DFT results

We ran PET-MAD-S 1.6 (machine-learned potential) on Mg2PI in P3m1 (remark: without LO-TO splitting) and found that its highest optical phonon frequency at Γ is 318 cm⁻¹. When BaAl2ZrO6 in P4/mmm, tetragonal is calculated with DFT-r2SCAN, the calculated direct band gap is 2.543 eV. We ran DFT-PBE on GaAl3O6 in R3 (+0.8% biaxial strain in the (0001) plane) and found that its atomic volume is 9.2 Å³ per atom. When Sn4SeTe7 in P3m1, trigonal is calculated with HSEsol, the calculated E_g is 0.00 eV. We ran DFT-PBEsol on SnSiO4 in C2/m, monoclinic (+2% biaxial strain in the (100) plane) and found that its unit-cell edge length a is 12.09 angstrom, its lattice parameter b is 5.922 angstrom, its unit-cell edge length c is 8.294 angstrom, its volumetric mass density is 2.959 g/cc, its mean nearest-neighbour (NN) spacing is 1.697 angstrom and its shortest Sn–neighbor distance in the first coordination shell is 1.912 angstrom. We ran SevenNet-l3i5 (machine-learned potential) on Ba2ZrPbO6 in P4/mmm, tetragonal (-1.2% biaxial strain in the (001) plane) and found that its atomic volume is 15.6 Å³ per atom. We ran DFT-HSE06 on a freestanding sheet of Zr3S4Se2 and found that its ionization potential is 6.44 eV. When W4SeS7 in R3m, rhombohedral (-0.5% biaxial strain in the (0001) plane) is calculated with PBE+D3(BJ), the unit-cell edge length a is 6.312 angstrom, the unit-cell edge length c is 18.34 angstrom, the volumetric mass density is 8.177 g/cc, the mean nearest-neighbour (NN) spacing is 2.415 angstrom, the shortest W–neighbor distance in the first coordination shell is 2.404 angstrom and the longest W–neighbour distance in the first coordination sphere is 2.528 angstrom.